1. Rb3Cu2NiF9 (C2, No. 5): r²SCAN+U energy above hull (E_hull) 13 meV atom⁻¹, ρ 4.92 g/cm3